formula; space group; case; functional; remark; result
WMoO6; -; sheet, +1.5% biaxial strain in its plane; revTPSS; doubtful; VBM depth below vacuum 8.26 eV
GeSi3O8; C2/m; +1% biaxial strain in the (100) plane, other dimensions held; revPBE+D3(BJ); -; conduction-band effective mass 0.41 m_e
CdZnO2; P3m1; +1.5% biaxial strain in the (0001) plane; PBEsol; -; "unit-cell parameter a 3.433 angstrom; lattice parameter c 16.63 angstrom; ρ 6.158 g/cc; avg. NN distance rNN 2.039 angstrom; shortest Zn–neighbor distance in the first coordination shell 1.946 angstrom; longest Zn–neighbour distance in the first coordination sphere 2.051 angstrom"
Ta2VC3; C2/m; C2/m order; PET-OMat-S (machine-learned potential); -; average volume per atom 10.6 Å3/atom
Li2H2OS; Pm; -; PBE; -; conduction-band effective mass 0.53 m_e
NaMoS3; Pm-3m, no. 221; at 6 GPa; PBE; -; density of states within about 0.2 eV of the Fermi energy 0.536 states/eV per atom
InGa2As3; P6_3mc, no. 186; lattice parameters set to InGa2Sb3 values; PBE; -; "G_Hill 21.59 GPa; E_Hill 43.29 GPa; C11 43.67 GPa; C12 1.86 GPa; C13 -2.55 GPa; C33 49.76 GPa"
K3Cl2I; P-6m2, no. 187; at 4 GPa; SevenNet-l3i5+D3(BJ) (machine-learned potential); -; average volume per atom 29.5 Å3/atom
InGa5P3As3; Cm, no. 8; -2.25% (001) biaxial strain; r2SCAN; -; calculated min. direct gap 1.104 eV
Ta2Nb3N5; P-6m2, no. 187; -0.75% (0001) biaxial strain; PET-OMat-S (machine-learned potential); -; minimum optical phonon frequency ω_min at the Γ point (imaginary modes negative) 85.66 cm^-1
half-Heusler DyNiSb; -; -; MACE-MPA-0 (machine-learned potential); without LO-TO splitting; ω_max(Γ) 167 cm^-1
Li2PtP2O7; Imma, no. 74; -; rSCAN; doubtful: it includes the strain energy of another functional's geometry; formation energy from the elements -2.16 eV/atom
Ti5SnN6; C2/m, no. 12; +4.5% (001) biaxial strain; PBE; -; average volume per atom 10.8 Å3/atom
AuCuSn2; P-3m1; +1.5% uniaxial strain along [0001]; PBEsol; -; "density of states within about 0.2 eV of the Fermi energy 0.327 states/eV per atom; average Fermi velocity 11.22 10⁵ m/s; uniaxial normal stress (compression negative) 2.017 GPa"
MgZnTe2; P-4m2; -; revPBE+D3(BJ); -; average volume per atom 30.0 Å3/atom
GaY2N3; P3m1, no. 156; -; PBEsol; -; "ρ 5.099 g/cc; avg. NN distance rNN 2.098 angstrom; unit-cell parameter a 3.536 angstrom; lattice parameter c 8.710 angstrom; avg. NN distance at the Y site (4 neighbors) 2.219 angstrom"